DFT results

reaction Ir(Me-amd)(CO)2* → Ir(Me-amd)(CO)* + CO* on Al/Ir-terminated IrAl(110), Me-amd: N,N'-dimethylacetamidinate by r2SCAN+rVV10//rev-vdW-DF2 (remark: this method puts whole depositions too far uphill) -> reaction energy with each species adsorbed separately -0.95 eV
α-cristobalite SiO2(101) with 4.9 Cl per nm², reaction Ru(tmm)(CO)3 → Ru(tmm)(CO)2* + CO (Ru(tmm)(CO)3 = tricarbonyl(trimethylenemethane)ruthenium), 1.63 nm² cell by HSE06-D3(BJ)//r2SCAN+rVV10 (remark: not checked against measurements) -> reaction energy from the separated reactants to the adsorbed products 1.07 eV, ΔE, separated reactants → separated products 1.24 eV, byproduct desorption energy, E_des 0.16 eV
the reaction C2H2* → CHC* + H* on Ir(111) by RPBE//rev-vdW-DF2 (remark: not checked against measurements) -> reaction energy with each species adsorbed separately 0.61 eV
surface decomposition of CH₃C(CH)O* to CH₂C(CH)O* + H* on the Si termination of NiSi₂(111) by RPBE//rev-vdW-DF2 (remark: not checked against measurements) -> reaction energy with each species adsorbed separately 0.91 eV
OH-terminated amorphous HfO₂ (6.7 OH nm⁻²), reaction O-H* + HfCp(NMe2)3 → O-Hf(C5H5)(NMe2)2* + HNMe2 (HfCp(NMe2)3 = (cyclopentadienyl)tris(dimethylamido)hafnium) at a full inhibitor layer of methanesulfonic acid (bound by MeSO3H + OH* → CH3SO3* + H2O; 4.2 per nm²), less one molecule per cell,, 1.19 nm² supercell by r2SCAN+rVV10 (remark: not checked against measurements; one patch of a glass that a learned potential made; the reference layer relaxed to a lower form) -> ΔE, separated reactants → separated products 0.38 eV
protonation of adsorbed acac by N₂H₄* to form Hacac* and NH₂NH* on Cu(111), Hacac: acetylacetone (enol), acac: acetylacetonate by r2SCAN+rVV10//rev-vdW-DF2 (remark: not checked against measurements) -> reaction energy with each species adsorbed separately 0.09 eV
reaction Mo((CH3)3CN)2(CH3)Cl* → Mo((CH3)3CN)2Cl* + CH3* on Mo(110) by RPBE//rev-vdW-DF2 (remark: this method puts whole depositions too far uphill; a ligand is bound by another atom than usual) -> reaction energy with each species adsorbed separately -0.72 eV
elementary step AlH(CH₃)Cl* → Al(CH₃)Cl* + H* at the Al/Sc-terminated (111) surface of Al₃Sc by r2SCAN+rVV10//rev-vdW-DF2 (remark: this method puts whole depositions too far uphill) -> reaction energy with each species adsorbed separately -0.44 eV
porous organosilicate glass (SiCOH) with two methyl groups to three Si (modelled as Si27C18O45H54), reaction Si-CH3 + NH3 → Si-NH2 + CH4 of one molecule with one Si-CH3 bond, mean over 3 typical bonds by r2SCAN on r2SCAN+rVV10 geometries (remark: the same calculation in r2SCAN+rVV10 missed its lab check on reaction energies; the glass is a bond-switching model) -> reaction energy (relative to the gas-phase molecule and pristine glass, by-product in the gas phase, negative if exothermic) -0.70 eV
decomposition of adsorbed PO to adsorbed atomic O and P on silicon-terminated PtSi(011) (b < a < c axis convention) by optB88-vdW//rev-vdW-DF2 (remark: not checked against measurements; the surface itself rearranges) -> reaction energy with each species adsorbed separately 0.53 eV
CH₂C(C)CH₂* dissociation to CH₂CC* + CH₂* on β-Mo₂N(001) (Mo/N termination) by optB88-vdW//rev-vdW-DF2 (remark: not checked against measurements; the program warned about an electronic state) -> reaction energy with each species adsorbed separately 0.38 eV
bare ruthenium(0001), reaction [C2H3N3]* + Ru(tmm)(CO)3 → [C2H3N3]Ru(tmm)(CO)2* + CO (Ru(tmm)(CO)3 = tricarbonyl(trimethylenemethane)ruthenium) at a full inhibitor layer of 1,2,4-triazole (bound by triazole → C2H3N3*; 3.8 per nm²), less one molecule per cell,, 1.57 nm² supercell by rev-vdW-DF2//r2SCAN+rVV10 (remark: not checked against measurements; other bonds change too) -> ΔE, separated reactants → separated products -0.90 eV
organosilica glass (SiCOH) with Si:CH3 = 3:1 (model composition Si₃₀C₁₀O₅₅H₃₀), reaction Si-CH3 + H2O → Si-OH + CH4 of one molecule with one Si-CH3 bond, scission of one 1.83 Å bond chosen for its low-energy product, with 3 O and 1 C around the attacked silicon and 3 H and 1 Si around the leaving carbon, whose other bonds lie 109°, 112° and 113° from it by rev-vdW-DF2 on r2SCAN+rVV10 geometries (remark: the same calculation in r2SCAN+rVV10 missed its lab check on reaction energies; the glass is a bond-switching model) -> reaction energy (relative to the gas-phase molecule and pristine glass, by-product in the gas phase, negative if exothermic) -1.35 eV
a-Si₃N₄ slab terminated by NH₂ (4.3 nm⁻²) and NH (4.3 nm⁻²), reaction [C2H2N3]* + HfCp(NMe2)3 → NMe2* + [C2H2N3]Hf(C5H5)(NMe2)2 (HfCp(NMe2)3 = (cyclopentadienyl)tris(dimethylamido)hafnium) at a full inhibitor layer of 1,2,4-triazole (bound by triazole + NH2* → C2H2N3* + NH3; 3.4 per nm²), 1.16 nm² supercell by r2SCAN+rVV10 (remark: not checked against measurements; its edge-sharing tetrahedra may be unusually reactive; one patch of a glass that a learned potential made; the separated products may be too high; the slab has a lower form) -> ΔE, separated reactants → separated products -0.89 eV
reaction SiH4* + Cl* → SiH3* + HCl* on Si-terminated C54-TiSi2(111) precovered with 10.3 Cl per nm², surface cell area 1.36 nm² by rev-vdW-DF2 (remark: not checked against measurements; the surface itself rearranges; the layer rearranges into a lower form than its reference; an adsorbed state may be short-lived; the layer has a lower arrangement that the search missed; may include a further rebuilding of the surface) -> reaction energy with each species adsorbed separately 0.88 eV
surface decomposition of CH₂CH* to CH₂C* + H* on the Al termination of Al₃Ta(110) by RPBE//rev-vdW-DF2 (remark: not checked against measurements) -> reaction energy with each species adsorbed separately 0.64 eV
OH-terminated amorphous Al₂O₃ (7.2 OH nm⁻²), reaction MeSO3H → O3SMe* + H* (by O-H scission; MeSO3H = methanesulfonic acid), 1.11 nm² supercell by r2SCAN+rVV10 (remark: not checked against measurements; one patch of a glass that a learned potential made; the slab has a lower form) -> reaction energy from the separated reactants to the adsorbed products -1.65 eV
Si(100)-(2×1) with one OH and one H per dimer, all OH on the same side of the dimer row, reaction O-H* + O-Si(SiCl3)Cl2* → (O)2Si(SiCl3)Cl* + HCl (later ligand exchange; following O-H* + Si2Cl6 → O-Si(SiCl3)Cl2* + HCl; the grafted Si is bonded to one O of the surface; SiCl3 = trichlorosilyl), 1.18 nm² surface cell by ωB97M-V//r2SCAN+rVV10 (remark: not checked against measurements; may be largely strain) -> ΔE to the non-interacting products (reaction energy) 0.53 eV, surface reaction energy excluding product desorption 0.67 eV
surface reaction Al(N(CH₃)₂)2Cl(ads) → Al(N(CH₃)₂)2(ads) + Cl(ads) on Al₃Ti(110) with Al termination by optB88-vdW//rev-vdW-DF2 (remark: this method puts whole depositions too far uphill) -> reaction energy with each species adsorbed separately 0.37 eV
the reaction SiCl2CH3* → CH3* + SiCl2* on Ni-terminated δ-Ni2Si(100) (axes b < a < c) by rev-vdW-DF2 (remark: not checked against measurements) -> reaction energy with each species adsorbed separately 0.51 eV
Br loss from SiBr₂I₂* to give SiBrI₂* and Br* on the Si-terminated (101̄1) facet of hexagonal-phase MoSi₂ by RPBE//rev-vdW-DF2 (remark: not checked against measurements; the surface itself rearranges) -> reaction energy with each species adsorbed separately -0.66 eV
surface decomposition of CH₃CH₂CH₂* to CH₃CHCH₂* + H* on the Si termination of Mo₃Si(110) by r2SCAN+rVV10//rev-vdW-DF2 (remark: not checked against measurements) -> reaction energy with each species adsorbed separately 0.78 eV
decomposition of *SiH₂N(CH₃)₂ to *N(CH₃)₂ and *SiH₂ over ScSi(010) terminated by both Sc and Si (lattice constants c < a < b) by RPBE//rev-vdW-DF2 (remark: not checked against measurements; the program warned about an electronic state) -> reaction energy with each species adsorbed separately -0.17 eV
reaction chd* → cyclo[CH2CHCHCHCHCH]* + H* on Si-terminated Mo5Si3(110), chd: 1,3-cyclohexadiene by rev-vdW-DF2 (remark: not checked against measurements) -> reaction energy with each species adsorbed separately 0.16 eV
reaction SiI* + H* → HI* + Si* on Si-terminated ZrSi2(021) (axes c < a < b) by r2SCAN+rVV10//rev-vdW-DF2 (remark: not checked against measurements) -> reaction energy with each species adsorbed separately 1.61 eV
the reaction CH2NH2* → CH2NH* + H* on Co/Si-terminated CoSi(100) by optB88-vdW//rev-vdW-DF2 (remark: not checked against measurements) -> reaction energy with each species adsorbed separately 0.03 eV
C₂H₂* dissociation to 2 CH* on Pt(111) by optB88-vdW//rev-vdW-DF2 (remark: not checked against measurements) -> reaction energy with each species adsorbed separately -0.61 eV
the reaction Rh(EtCp)(CO)2* → Rh(EtCp)(CO)* + CO* on Rh(111) by optB88-vdW//rev-vdW-DF2 (remark: this method puts whole depositions too far uphill) -> reaction energy with each species adsorbed separately -0.49 eV
elementary step C2* → 2C* on NiSi(111) terminated by both Ni and Si by r2SCAN+rVV10//rev-vdW-DF2 (remark: not checked against measurements; the surface itself rearranges) -> reaction energy with each species adsorbed separately 0.06 eV
a-MoO₃ with 4.1 OH/nm² (Mo native oxide model), reaction Mo(NtBu)2(NMe2)2 → Mo(NtBu)2(NMe2)* + NMe2* (Mo(NtBu)2(NMe2)2 = bis(tert-butylimido)bis(dimethylamido)molybdenum), 1.46 nm² supercell by optB88-vdW//r2SCAN+rVV10 (remark: not checked against measurements; one patch of a glass that a learned potential made) -> reaction energy from the separated reactants to the adsorbed products -2.04 eV
W(110) bearing 3.5 terrace F per nm², etch step *WO + *F → WOF(g) (the W is an adatom, and takes F from the terrace), 1.13 nm² surface cell by rev-vdW-DF2//r2SCAN+rVV10 (remark: not checked against measurements) -> reaction energy excluding product desorption -0.78 eV
surface decomposition of HCN* to CN* + H* on the Si termination of TaSi₂(101̄2) by RPBE//rev-vdW-DF2 (remark: not checked against measurements; the surface itself rearranges) -> reaction energy with each species adsorbed separately 0.42 eV